rock-salt indium phosphide, -2.25% uniaxial strain along [111] by optB86b-vdW -> lowest optical phonon at the zone centre (negative if imaginary) 163.4 cm⁻¹
trigonal CoAuAgIn2 (space group P3m1, trigonal) by r2SCAN meta-GGA -> lowest optical phonon at the zone centre (negative if imaginary) 21.97 cm⁻¹
Ta5NbC4 (space group P4/m), at 6 GPa by DFT (PBEsol) -> volume 11.6 Å³ per atom
trigonal NiPd2In3 (space group P-3m1, trigonal) by HSE06 hybrid DFT -> energy of formation -0.53 eV per atom
orthorhombic Sn3ZnO4 (space group Amm2, orthorhombic), -2% biaxial strain in the (001) plane by r²SCAN0 -> calculated band gap 2.02 eV
tetragonal W2IrCo (space group P4/mmm, tetragonal) by HSE06 hybrid DFT -> lowest optical phonon at the zone centre (negative if imaginary) 116.7 cm⁻¹
tetragonal Mg4IrCu (space group I422, tetragonal), at 7.5 GPa by r2SCAN meta-GGA -> change in volume -8.164 %
orthorhombic LuScO2BrCl (space group Pmm2, orthorhombic) by SevenNet-l3i5+D3(BJ) (machine-learned potential) -> energy of formation -3.06 eV per atom